{"compound": "Y_Hf at the (011) twin boundary in monoclinic HfO₂", "system": "Hf-site substitutional, d = 3.3 Å from the boundary plane, q = -1, 1 solute per 1.13 nm² of boundary area", "method": "r2SCAN", "remark": "not checked against measurements; no finite-size charge correction; the two grains differ in potential", "segregation energy from substitutional solution in the HfO₂ bulk (negative when the solute is bound) [eV]": -0.49}